tetragonal Cu<sub>3</sub>BSe<sub>4</sub> in I-42m; DFT-r2SCAN; shear modulus 29 GPa; Young's modulus 78 GPa
rhombohedral In<sub>7</sub>Te<sub>10</sub> in R32; DFT-r2SCAN; electronic permittivity by r2SCAN 8.42
monoclinic Sc<sub>4</sub>SiTe<sub>3</sub> in P2/c; r2SCAN+rVV10; volume 24.1 Å³ per atom
monoclinic ZnInGeAs<sub>3</sub> in Cm, Zn<sub>i</sub>; a hydrogen-like model (on r2SCAN+rVV10's band mass) (remark: a hydrogen-like estimate); defect's donor level by HSE06, below the conduction-band bottom 0.00 eV; defect's deepest level by HSE06, from the nearer band edge 0.02 eV
monoclinic Ba<sub>7</sub>PbW<sub>16</sub>O<sub>48</sub> in C2/m; DFT-PBEsol; computed band gap 1.18 eV
cubic Zr<sub>26</sub>AuP<sub>27</sub> in Fm-3m; DFT-r2SCAN; bulk modulus 139 GPa
trigonal Rb<sub>2</sub>Ca<sub>2</sub>Si<sub>2</sub>O<sub>7</sub> in P-31m; r2SCAN+rVV10; volume 13.8 Å³ per atom
monoclinic AsN<sub>9</sub> in P2<sub>1</sub>/c; DFT-r2SCAN; formation energy 0.68 eV per atom
hexagonal Zr<sub>3</sub>Al<sub>3</sub>C<sub>5</sub> in P6<sub>3</sub>/mmc; DFT (LDA); density 5.32 g/cm³; energy above competing phases -3 meV/atom; states at Fermi level 0.09 per eV per atom; vs measured: density 5.02 g/cm³ (ceramic)
cubic MgPdTe in F-43m, (110) surface; DFT-r2SCAN; adsorption energy of whole H2O in r2SCAN -0.96 eV
trigonal La<sub>3</sub>HgO<sub>2</sub> in P-3m1; DFT-r2SCAN; volume 21.9 Å³ per atom
orthorhombic Lu<sub>2</sub>Ir<sub>5</sub>B<sub>4</sub> in Fmmm, (011) surface; DFT-r2SCAN; work function 4.33 eV
RbNa2Au3Bi2 in R-3m; r2SCAN+rVV10; formation energy -0.36 eV per atom
orthorhombic Gd<sub>3</sub>SnO in Pnma; DFT-r2SCAN; largest atomic moment 7.22 μB; magnetisation 2.41 T; size of the spin polarisation at Fermi level 51 %; lead of parallel spins over the best other order 22 meV per magnetic atom
orthorhombic FeCoB in Fmmm, (103) surface; DFT-r2SCAN; surface energy 2.82 J/m²
rhombohedral Tl<sub>3</sub>AsSe<sub>3</sub> (thallium arsenic selenide) in R3m; r2SCAN+rVV10; formation energy -0.37 eV per atom